[HSE06] SrLaRu2Ge2 in P4mm: electronic density of states near the Fermi level (within about 0.2 eV) = 0.616 states/eV per atom
[r²SCAN+SOC] InAl2 in R-3m: electronic density of states near the Fermi level (within about 0.2 eV) = 0.352 states/eV per atom
[HSE06] SrRhO3 in Imma: electronic density of states near the Fermi level (within about 0.2 eV) = 0.173 states/eV per atom, spin polarization around the Fermi energy = -100 %, maximum local spin moment = 0.555 μ_B
[r2SCAN] Ti2PdCoZn2In2 in P-4m2: electronic density of states near the Fermi level (within about 0.2 eV) = 0.339 states/eV per atom
[PBEsol] Ti3Cu in P4/mmm: electronic density of states near the Fermi level (within about 0.2 eV) = 0.892 states/eV per atom, average Fermi velocity = 2.167 10⁵ m/s
[SCAN+rVV10] moncheite (platinum ditelluride): electronic density of states near the Fermi level (within about 0.2 eV) = 0.384 states/eV per atom, average Fermi velocity = 5.850 10⁵ m/s
[r2SCAN] ordered Si0.5Ge0.5 in P6_3/mmc: electronic density of states near the Fermi level (within about 0.2 eV) = 0.342 states/eV per atom, average Fermi velocity = 11.62 10⁵ m/s, energy difference ΔE with respect to the zincblende phase = 453.1 meV/atom
[rev-vdW-DF2] La2Ir2Ag in Immm: electronic density of states near the Fermi level (within about 0.2 eV) = 0.658 states/eV per atom
[LDA (VWN)] IrGe2 in Pnnm: electronic density of states near the Fermi level (within about 0.2 eV) = 0.416 states/eV per atom
[PBEsol] epsilon1-Cu3Ge in Pmmn, -0.75% biaxial strain in the (001) plane: electronic density of states near the Fermi level (within about 0.2 eV) = 0.281 states/eV per atom, strain-induced change in total energy = 0.893 meV/atom, mean biaxial stress (tension positive) = -1.437 GPa
[WC] tantalum monosulfide in I4_1md: electronic density of states near the Fermi level (within about 0.2 eV) = 0.494 states/eV per atom, average Fermi velocity = 5.126 10⁵ m/s
[HSE06] Ti4RuCu in P4/mmm: electronic density of states near the Fermi level (within about 0.2 eV) = 0.472 states/eV per atom, polycrystalline shear modulus in the Voigt-Reuss-Hill approximation = 77.20 GPa, VRH Young's modulus = 197.8 GPa, single-crystal elastic constant C11 = 292.1 GPa, single-crystal elastic constant C12 = 80.91 GPa, single-crystal elastic constant C13 = 109.4 GPa
[rVV10] W2Mo in Cmmm: electronic density of states near the Fermi level (within about 0.2 eV) = 0.497 states/eV per atom
[r²SCAN+rVV10] Zr2PtPd in Cmmm, on the lattice of Ti2PtPd: electronic density of states near the Fermi level (within about 0.2 eV) = 0.706 states/eV per atom, average Fermi velocity = 6.134 10⁵ m/s
[HSE06] BaAuIn3 in I4mm: electronic density of states near the Fermi level (within about 0.2 eV) = 0.353 states/eV per atom, polycrystalline shear modulus in the Voigt-Reuss-Hill approximation = 24.56 GPa, VRH Young's modulus = 63.24 GPa, single-crystal elastic constant C11 = 86.13 GPa, single-crystal elastic constant C12 = 18.13 GPa, single-crystal elastic constant C13 = 40.11 GPa
[r2SCAN] PdNi2InSb in P3m1: electronic density of states near the Fermi level (within about 0.2 eV) = 0.519 states/eV per atom